Within HSE06 hybrid DFT, a defect pair of As-site N and H at an interstitial site in gallium arsenide (GaAs) is found to have an E_bind for Fermi level at the valence band maximum (energy released on pairing) of 1.34 eV, an E_bind for Fermi level in the middle of the gap (energy released on pairing) of 1.34 eV and an E_bind for neutral pair from neutral constituents (energy released on pairing) of 1.68 eV.
Within PBE0, a defect pair of B-site C and N-site C in h-BN is found to have an E_bind for (C_B–C_N) (q = +1) formed from C_B (q = +1) + C_N (q = 0) (energy released on pairing) of 1.00 eV, an E_bind for (C_B–C_N) (q = 0) formed from C_B (q = +1) + C_N (q = -1) (energy released on pairing) of 2.87 eV and an E_bind for (C_B–C_N) (q = -1) formed from C_B (q = 0) + C_N (q = -1) (energy released on pairing) of 1.15 eV.
Within r2SCAN meta-GGA, a defect pair of O-site F and a vacant Hf site in HfSiO₄ (I4₁/amd) (remark: the host may rearrange around F_O–v_Hf(+2); a lower state of F_O–v_Hf(+2) may be missing; the host may rearrange around v_Hf(+1)) is found to have an E_bind for (F_O–Va_Hf) (q = +2) formed from F_O (q = +1) + Va_Hf (q = +1) (energy released on pairing) of 1.33 eV.
Within HSE06 hybrid DFT, a defect pair of Zr-site La and Zr-site Sr in m-ZrO₂ (remark: the host may rearrange around La_Zr–Sr_Zr(0); the host may rearrange around Sr_Zr(0)) is found to have an E_bind for (La_Zr–Sr_Zr) (q = 0) formed from La_Zr (q = 0) + Sr_Zr (q = 0) (energy released on pairing) of 0.80 eV.